Simulation summary

Formula	System	Theory	Remark	Ground-state charge state in the p-type limit (EF at the Si VBM) [e]	Stable charge state at the Si CBM [e]
Si vacancy near the Si2N2O/Si(001) interface	d = 3.5 Å into Si from interface 1, 4 bonded Si neighbours	HSE06	one site in one model; shallow levels aren't counted; a nearby site is lower; a lower state of another sort isn't counted; a broken-symmetry spin state	1	-2
N on Si's site near the interface of SiO2 on Si(001)	1.4 Å into the Si from interface 2, at a site bonded to 4 Si	HSE06	one site in one model; shallow levels aren't counted	1	-1
interstitial Si near the interface of Si4O5N2 on Si(001)	1.2 Å into the Si from interface 1, bonded to 1 N + 1 O + 1 Si at charge +2, bonded to 1 N + 3 Si at charge 0	TASK	one site in one model; shallow levels aren't counted	1	0.00
N vacancy with added H and F near the interface of Si3N4 on Si(001)	d_int = 0.1 Å (in Si, from interface #1)	TASK	one site in one model; shallow levels aren't counted	1	0.00